Calculated properties

| formula | symmetry | system | theory | remark | result |
|---|---|---|---|---|---|
| Ta4N3 | I4/mmm | Ga on N's site, vacancy-ordered rock-salt structure, the lowest of the inequivalent sites | r2SCAN | not checked against measurements; the ideal crystal is unstable in this method | Ga impurity formation energy, referenced to bulk Ga and N₂ 6.53 eV |
| short-circuited Pd/BaTiO₃/Pd heterostructure (tetragonal P4mm film, all layers (001)-oriented) | - | 17 cation planes thick, TiO₂-terminated, fcc Pd electrodes strained to the film, abrupt single-domain model | PBEsol in Quantum ESPRESSO on r2SCAN+rVV10 geometries | the same calculation in HSE06 missed its lab check; carriers spilled into the film in r2SCAN+rVV10, so barriers and fields reflect a pinned band edge, not the interface | electron Schottky barrier height with polarization pointing away from the interface 0.31 eV; electron barrier Φe at the interface with positive bound polarization charge -0.27 eV; hole barrier Φh at the interface with negative bound polarization charge 1.50 eV; hole Schottky barrier height with polarization pointing toward the interface 2.08 eV |
| Co2 Si1 | No. 62 | antisite disorder, Bragg–Williams order parameter 0.91, with 1 for perfect order and 0 for complete disorder, initialized ferromagnetically | r2SCAN on PBEsol geometries | any ferromagnetism of this host is weak, and may not be real; this functional tends to overestimate metals' moments | site-averaged absolute magnetic moment 0.59 μ_B; maximum magnitude of the on-site magnetic moment 2.07 μ_B |
| Cu | No. 225 | vacancy-mediated Be diffusion, replacing copper, with a copper-site vacancy as its partner | r2SCAN | - | net atomic charge of Be from Bader analysis, lowest-energy state 1.28 e; magnetic moment of Be in the lowest-energy state 0 μ_B; ΔV_rel (ground state) -6.7 Å³; d_min(Be-Cu) in the lowest-energy configuration 2.48 Å |
| β-Si₃N₄(0001) with a mixed termination of 6.0 NH and 6.0 F per nm² | - | etch step (*N)2(*NH)SiF + H2O(g) → (*N)(*NH)SiF(OH) + *NH (H2O breaking the Si-N back bond (to *N)), 1.50 nm² slab model | r2SCAN+rVV10 | charges from the smooth valence density | total QTAIM charge of the gas-derived atoms with the reaction products adsorbed -0.33 e |
| gaseous SnMe2(OMe)2 | - | name: dimethoxodimethyltin | G0W0@ωB97X-D3(BJ)//ωB97X-D3(BJ) | not checked against measurements | binding energy of occupied level 2 counted down from the HOMO, degenerate levels counted once 10.3 eV; binding energy of occupied level 3 counted down from the HOMO, degenerate levels counted once 10.9 eV; binding energy of occupied level 4 counted down from the HOMO, degenerate levels counted once 11.2 eV; binding energy of occupied level 5 counted down from the HOMO, degenerate levels counted once 13.0 eV; binding energy of occupied level 6 counted down from the HOMO, degenerate levels counted once 14.3 eV; binding energy of occupied level 7 counted down from the HOMO, degenerate levels counted once 14.5 eV |
| beta-Ga₂O₃ | No. 12 | complex of a Zn-on-Ga substitution and a Li-on-Ga substitution, most favourable atomic arrangement for each defect charge | DD-r2SCAN | the pair may not be bound; the supercell may bias an open shell's anisotropy; not checked against measurements | linear strain dependence of the formation energy under in-plane biaxial tension on (001), defect charge -2, Fermi level pinned at the valence band edge -127 meV/%; strain coefficient of the formation energy for uniaxial stress along [100], tension positive, charge state q = -2, EF = VBM -29 meV/% |
| Hf1 O4 Zr1 | No. 7 | complex of a La-on-Hf substitution and an Al-on-Hf substitution, ordered alloy, lowest-energy configuration for each charge state | DD-r2SCAN | not checked against measurements | min eig(Pij), elastic dipole tensor, q = -2, EF − E_VBM = 0 (positive for expansion) 4.1 eV; P2 (principal elastic dipole components ordered P1 ≤ P2 ≤ P3, positive = expansive), q = -2, EF = E_VBM 15.1 eV; largest elastic dipole eigenvalue at charge -2, Fermi energy at the valence-band maximum (positive if the lattice expands) 24.3 eV |
| reaction Al(CH3CH(CH2)CH3)2I* → Al(CH3CH(CH2)CH3)I* + CH3CH(CH2)CH3* on Al/Cu-terminated η2-CuAl(001) (axes b < c < a) | - | - | RPBE//rev-vdW-DF2 | this method puts whole depositions too far uphill | reaction energy with each species adsorbed separately -0.38 eV |
| Cu2 O1 | No. 224 | H interstitial, total magnetic moment 0 μB for q = +1 and 1 μB for q = 0, metastable configuration at q = +1 | DD-r2SCAN | such values missed their lab check | vertical emission energy for recombination of a conduction band electron with the defect in charge state +1 1.59 eV; E_opt (vertical), electron photoionization to the conduction band from charge 0 1.82 eV; vertical PL energy, valence band hole captured by the defect at q = 0 0.32 eV; optical ionization energy (vertical) for hole detrapping from charge +1 0.55 eV |
| diamond(100)-(2×1), with one H on each dimer atom, after adsorbing 2.0 HCl per nm² | - | removal of one surface atom as CCl2(g), 1.01 nm² cell | HSE06//r2SCAN+rVV10 | not checked against measurements; a rebuilt layer, which a real surface needn't reach; an upper bound | removal energy of the most easily removed site found, with surface species providing any ligands 6.25 eV |
| formation of MoP(PF₃)₃* and NH₃* from Mo(NH₃)P(PF₃)₃* on the Mo/N-terminated (001) facet of β-phase Mo₂N | - | - | RPBE//rev-vdW-DF2 | this method puts whole depositions too far uphill; the program warned about an electronic state | reaction energy with each species adsorbed separately -1.15 eV |
| near-interfacial V_O in model 2 of an amorphous HfO₂/SiO₂ bilayer, both layers amorphous | - | 1.8 Å into the amorphous HfO2 from interface 1, total charge 0, reaction: among the atoms of the O vacancy + H2, a step that breaks Hf-O, Hf-O, Hf-H, Hf-H, Hf-O and Hf-O and forms Hf-H, Hf-H, Hf-O and Hf-H | RPBE + transition-state theory with a kT/h prefactor | one path at one site in one model; a more direct path may be much lower; not checked against measurements | order of magnitude, log10(k/s⁻¹), of the forward rate with zero-point vibrational energy correction at 125 °C 8.1; order of magnitude, log10(k/s⁻¹), of the forward rate with zero-point vibrational energy correction at 400 °C 10.3; base-10 logarithm of the reverse rate constant (s⁻¹) including zero-point energy at 125 °C 0.4; base-10 logarithm of the reverse rate constant (s⁻¹) including zero-point energy at 400 °C 5.8 |
| monoclinic HfO₂ | No. 14 | complex of a N-on-O substitution and an In-on-Hf substitution, most favourable atomic arrangement for each defect charge | HSE06 | not checked against measurements | relaxation volume at charge +3, Fermi level at the top of the valence band 9.3 Å³; V_rel (q = +3, EF = CBM) 9.5 Å³ |
| θ-Al2O3 | C2/m | Ga on Al's site next to N on O's site, charge 0, spin 1/2, on the Al site with 4 O at a mean 1.77 Å and the O site with 3 Al at a mean 1.79 Å, about C1 symmetry, nucleus: Ga with 3 O at 1.82 to 1.86 Å and 1 N at 1.85 Å, part of the defect, 1.85 Å from the atom with the most spin | r2SCAN on HSE06 geometries | the isotropic part lacks core polarization; in a test radical the isotropic part was over 25% off the all-electron value | Fermi contact term for ⁶⁹Ga -138 MHz; ⁶⁹Ga anisotropic hyperfine parameter b (A∥ = a + 2b) 3.76 MHz |
| gaseous SnCl(NH2)2 | - | name: diamidochlorotin | binary-encounter-Bethe (BEB) theory on G0W0 levels//ωB97X-D3(BJ) | not checked against measurements | rate coefficient for ionization by electron impact (Maxwell–Boltzmann distribution, k_BT_e = 2 eV) 5e-16 m³/s; rate coefficient for ionization by electron impact (Maxwell–Boltzmann distribution, k_BT_e = 3 eV) 3.6e-15 m³/s; rate coefficient for ionization by electron impact (Maxwell–Boltzmann distribution, k_BT_e = 5 eV) 2.2e-14 m³/s; rate coefficient for ionization by electron impact (Maxwell–Boltzmann distribution, k_BT_e = 10 eV) 1e-13 m³/s |